Mn3BiLi4O8 (R-3m) by PBE+U -> volume 10.7 Å³ per atom
ReTa2S6 (Cm) by vdW-DF3-opt2 -> volume 18.4 Å³ per atom
V2SrCaO6 (I-42m), at 4 GPa by PBEsol -> volume 10.6 Å³ per atom
AlCu4Ni2 (R3m), -0.8% biaxial strain in the (0001) plane by PBEsol -> volume 11.3 Å³ per atom